rev-vdW-DF2 predicts that the band of the O-H stretch of weakly hydrogen-bonded OH bonded to Si (the lower in wavenumber of 2 such; 3 modes per cell) at the reacting site before the step O-SiMe3* + Al2Me6 → O-Al2Me5* + SiMe4 (earlier: SiMe3(NMe2) binds at O-H and loses NMe2 as HNMe2) on α-cristobalite SiO2(101) surface with 4.9 single silanol groups per nm² (1.6 nm² cell) (remark: not checked against measurements) has an infrared intensity (per cell, field normal to the surface) of 43 km/mol.